PET-OMat-S (machine-learned potential) predicts that the (100) facet of lanthanum cobalt telluride La4CoTe2 (#139) (t_film = 4.8 Å) has an E_surf of 0.4 J m-2.
SevenNet-l3i5 (machine-learned potential) gives O substituting for N (site 3 of 3) in In3Ga2N5 (Imm2) (1 in 15) a ΔE_sub of -2.4 eV.
HSE06 hybrid DFT gives intermetallic Ir2Co3(110) (#139) (t_film = 7.5 Å) a calculated band-gap energy of 0.0 eV.
DFT (PBEsol) predicts that intermetallic MgNb2Ir3(101) (#123) (t_film = 11.3 Å) has an E_surf of 2.6 J m-2.
r2SCAN+rVV10 gives the (010) surface of Ti5NbCo6 (Immm) (9.7 Å film) (remark: doubtful: it includes the strain energy of another functional's geometry) an E_surf of 3.2 J m-2.
r2SCAN meta-GGA predicts that the cadmium zinc oxide CdZn2O3 (#6) has a calculated largest energy gap near the Fermi level of 0.572 eV and a calculated electronic gap between occupied and empty levels of 0.572 eV.
TM gives intermetallic Cu8Al(110) (#139) (t_film = 10.8 Å) an E_vac − EF of 4.5 eV.
DFT (PBEsol) predicts that intermetallic Sc3Rh4Cu (#166) has a V/N of 15 Å³/atom.